DFT results

H in place of one Ni atom 0.7 Å below the Ni-terminated δ-Ni2Si(100) surface, axes b < a < c, H sits at the side of the vacancy, whose formation is included / rev-vdW-DF2 / z(H) − z(top atoms of clean surface) 0.76 Å / off-center displacement of H 2.08 Å / minimum H–Ni interatomic distance 1.62 Å / minimum H–Si interatomic distance 1.71 Å / net Bader charge of H -0.45 e / largest shift in a host atom's position 0.29 Å